formula	symmetry	case	functional	result
Mn2Pd6Cu	P42/mnm, #136	-	r2SCAN+rVV10	B0 170 GPa
ThRu2Ge2	I4/mmm	(105) surface	r2SCAN+rVV10	work function 3.79 eV
gallium sesquitelluride (Ga2Te3)	Cc, #9	-	GGA-PBEsol	B0 28 GPa
α-MoO3	Pnma	-	r2SCAN+D4	B0 54 GPa
K2NiF4-type barium orthoplumbate	-	gap: HSE06, wavelength: 589, thickness: 500	r2SCAN with independent particles and HSE06's gap	polarization anisotropy of the absorption onset 0.01 eV; absorption coefficient at 589 nm 0.00 per μm; theoretical maximum solar cell efficiency for a film 500 nm thick 3.6 %; high-frequency dielectric constant ε∞ in the independent-particle approximation 4.39
Sc5Si3	P63/mcm, #193	-	r²SCAN	lowest principal value of ρe-ph at room temperature from r2SCAN with any correction for spin-orbit interaction 88.80 μΩ·cm
Sn2Te3	P4/nmm, #129	-	r2SCAN+rVV10	volume 31.7 Å^3/atom
CoB	Pnma	-	r²SCAN	formation energy from the elements -0.29 eV atom⁻¹